Task: estimate the PBEsol ΔSCF on r²SCAN+rVV10 geometries result for a surface Zn atom (bonded to 3 O and 2 F; 1.4 Å below the adsorbate-free surface's top heavy atom) beside intact adsorbed iPrOH on fluorinated wurtzite ZnO(10-10), with 11.9 F per nm² (coverage 0.75 per nm²) (remark: its lab check passed, but had no case like this; the surface is metastable, as it has a lower form; its calibration, in a metal, may not carry over; a bond of the surface opens).
Answer: core-level Zn 2p3/2 binding energy (from the vacuum level of the adsorbate-free surface, calibrated to one measured line) 1027.81 eV